At the GGA-PBE level, VMoSi (space group F-43m) (on the lattice of VCoSi) shows a magnetic moment of 0.4 Bohr magnetons per atom. At the GGA-PBEsol level, VZr2CN2 (space group I4mm) shows a magnetic moment of 0.1 Bohr magnetons per atom. According to GGA-PBE, intermetallic NiBi (space group P6₃/mmc, No. 194) (in the NiSb lattice) has a magnetic moment of 0.0 Bohr magnetons per atom. According to DFT-LDA, intermetallic AlCoCu₂ (space group P4mm, No. 99) has a magnetic moment of 0.0 Bohr magnetons per atom.